Computed values

crystal & case & functional & remark & result \\
\hline
m-HfO$_2$(-111) bearing 2.3 nm⁻² terminal and 2.3 nm⁻² bridging OH, then with F substituted for OH at 3.1 nm⁻² & recoil ejection of HfF from the surface, outward-normal kick to the whole HfF group incl. shared ligands, 6 Hf-O and 1 F-Hf bonds to the surface, Hf 2.66 Å below the highest atom, 1.31 nm² cell, 0 K, one trajectory, 22.49 eV recoil, departing fragment = kicked atoms plus ligands that stayed on them, minus any that broke away & r²SCAN molecular dynamics & may be off, as the trajectory didn't conserve energy well & surface-ward force on the departing fragment at 11.8 fs 6.16 eV/Å; surface-ward force on the departing fragment at 23.8 fs 6.20 eV/Å; surface-ward force on the departing fragment at 35.8 fs 5.68 eV/Å; surface-ward force on the departing fragment at 49.3 fs 4.49 eV/Å; surface-ward force on the departing fragment at 65.8 fs 2.71 eV/Å; surface-ward force on the departing fragment at 82.3 fs 3.20 eV/Å \\
pristine Si(100) in the p(2×2) buckled-dimer reconstruction after an uptake of 8.5 Br atoms nm⁻² & recoil ejection of Br from the surface, kick along the outward normal to the Br atom, which has 1 Br-Si bond to the surface and is outermost, 1.18 nm² cell at 0 K, one trajectory after a recoil of 3.668 eV, the departing fragment being the kicked atoms with any ligands that hung on them, less any that have broken away & r²SCAN molecular dynamics & - & surface-ward force on the departing fragment at 356.63 fs -0.27 eV/Å; surface-ward force on the departing fragment at 436.13 fs -0.01 eV/Å \\